Simulation summary

| Compound | Space group | Case | Method | Remark | Surface energy γ [J/m2] | measured |
|---|---|---|---|---|---|---|
| tetragonal RuO₂ | P4₂/mnm, No. 136 | (100) face, thickness t = 11.2 Å | GGA-PBEsol | - | 1.67 | - |
| cubic CuRu₃ | Pm-3m, No. 221 | (111) face, thickness t = 8.6 Å | vdW-DF-cx | doubtful: it includes the strain energy of another functional's geometry | 2.48 | - |
| rhombohedral Al₂PAs | R3m, No. 160 | (11-20) face, thickness t = 4.0 Å | GGA-PBE | - | 0.62 | - |
| orthorhombic CoNiCuAl₃ | Amm2, No. 38 | (010) face, thickness t = 8.2 Å | EAM (force field) | - | 1.12 | - |
| rhombohedral B₄N₂AsP | R3m, No. 160 | (11-20) face, thickness t = 5.9 Å | GGA-PBE | - | -0.75 | - |
| Mn2CdSi | P4/mmm | (110) surface, 7.7 Å film | PET-OMat-S (machine-learned potential) | - | 1.07 | - |
| LiTaO3 | Cmcm | (100) surface, 6.6 Å film | MACE-MPA-0+D3(BJ) (machine-learned potential) | - | 0.33 | - |
| rock-salt CdO | - | (110) face, thickness t = 9.9 Å | r²SCAN | - | 1.48 | CdO (Fm-3m): mean surface energy 0.5 J/m² (rough surface enthalpy from heat of dissolution of powder, heat of solution calorimetry) |
| galena (PbS) | - | (001) face, thickness t = 12.0 Å | AM05 | - | 0.15 | - |
| tetragonal γ-LiAlO₂ | - | (001) face, thickness t = 7.8 Å | LAK | doubtful: it includes the strain energy of another functional's geometry | 1.88 | - |
| trigonal K₂TiF₆ | P-3m1, No. 164 | (10-10) face, thickness t = 9.9 Å | SevenNet-0 (machine-learned potential) | - | 0.20 | - |
| InGa2As2Bi | P3m1 | (11-20) surface, 8.6 Å film | PBE+D3(BJ) | doubtful: it includes the strain energy of another functional's geometry | 0.46 | - |
| orthorhombic Ta₂W₂Mo | Fmm2, No. 42 | (010) face, thickness t = 6.8 Å | EAM (force field) | - | 2.24 | - |
| tetragonal FeGa₃ | P4₂/mnm, No. 136 | (001) face, thickness t = 9.7 Å | MACE-MPA-0 (machine-learned potential) | - | 1.27 | - |
| rhombohedral NiCu₂Al₄ | R3m, No. 160 | (11-20) face, thickness t = 5.5 Å | r²SCAN+rVV10 | doubtful: it includes the strain energy of another functional's geometry | 1.50 | - |
| rhombohedral PbSnSSe | R3m, No. 160 | (11-20) face, thickness t = 4.2 Å | LDA | doubtful: it includes the strain energy of another functional's geometry | 0.31 | - |
| hexagonal TaInS₂ | P-6m2, No. 187 | (11-20) face, thickness t = 8.3 Å | PET-MAD-S 1.6 (machine-learned potential) | - | 1.11 | - |
| fcc La | Fm-3m, No. 225 | (001) face, thickness t = 7.7 Å | PET-OMat-S (machine-learned potential) | - | 0.58 | - |
| L12-ordered Fe₃Pt | - | (111) face, thickness t = 6.4 Å | WC | doubtful: it includes the strain energy of another functional's geometry | 2.48 | - |
| 4H-Ag | P6₃/mmc, No. 194 | (0001) face, thickness t = 7.1 Å | GGA-PBEsol | - | 0.98 | Ag (Fm-3m): mean surface energy 1.14 J/m² |
| FeSi-type RuSi | P213 | (001) surface, 4.7 Å film | GGA-PBE | - | 1.99 | - |
| monoclinic Si₂CGe | Cm, No. 8 | (010) face, thickness t = 6.9 Å | PET-OMAD-S (machine-learned potential) | - | 1.25 | - |
| WN2 | P63/mmc | (11-20) surface, 5.9 Å film | SevenNet-0 (machine-learned potential) | - | 1.46 | - |
| t-Te | - | (0001) face, thickness t = 14.0 Å | revTPSS | - | 0.54 | - |
| In2NP | P3m1 | (11-20) surface, 9.7 Å film | SCAN | doubtful: it includes the strain energy of another functional's geometry | 0.47 | - |
| trigonal MgBeO₂ | P3m1, No. 156 | (11-20) face, thickness t = 10.5 Å | SevenNet-l3i5 (machine-learned potential) | - | 0.42 | - |
| monoclinic OsRuAl₄ | C2/m, No. 12 | (110) face, thickness t = 11.8 Å | PET-OMAD-S (machine-learned potential) | - | 2.34 | - |
| trigonal Al₃PAs₂ | P3m1, No. 156 | (11-20) face, thickness t = 4.0 Å | PBE+D3(BJ) | doubtful: it includes the strain energy of another functional's geometry | 0.82 | - |
| trigonal AlGaAs₂ | P3m1, No. 156 | (11-20) face, thickness t = 4.0 Å | GGA-PBEsol | - | 0.60 | - |
| tetragonal InGa₂PAs₂ | I-4m2, No. 119 | (100) face, thickness t = 8.1 Å | GGA-PBEsol | - | 0.65 | - |
| monoclinic RuNiGeSi | P2₁, No. 4 | (100) face, thickness t = 14.0 Å | PET-OMat-S (machine-learned potential) | - | 1.44 | - |
| stishovite (SiO₂) | - | (101) face, thickness t = 11.3 Å | BKS (force field) | - | 3.68 | SiO2 (amorphous): mean surface energy 0.26 J/m² (296 K, total surface energy, anhydrous, heat of solution) |